DFT results

3-atom Al cluster on the bare, p(2×2)-reconstructed Ge(100) surface with buckled dimers, most stable structure located, not reacted with the substrate
functional: PBEsol
remark: the same calculation in r2SCAN+rVV10 missed its lab check; may include a change of the surface itself; the intact adatom is only metastable
binding energy per atom relative to isolated adatoms (positive = bound): 0.55 eV
dissociation energy for loss of one atom as an isolated adatom: 0.47 eV

Mn_n (n = 5) on O-precovered Ru(0001) (¼ ML O in hcp hollows, 2×2 periodicity), most stable structure located, not reacted with the substrate
functional: PBEsol
remark: the same calculation in r2SCAN+rVV10 missed its lab check; a larger cell may hold a lower, longer shape; rests on an intact structure that is metastable against reacting with the surface
binding energy per atom relative to isolated adatoms (positive = bound): 0.38 eV
dissociation energy for loss of one atom as an isolated adatom: 0.32 eV
cohesive energy per atom of the adsorbed cluster, including its bonding to the surface, vs. free atoms (positive = bound): 3.87 eV
E_3 + E_2 − E_N (adsorbed clusters, N the total number of atoms): 0.42 eV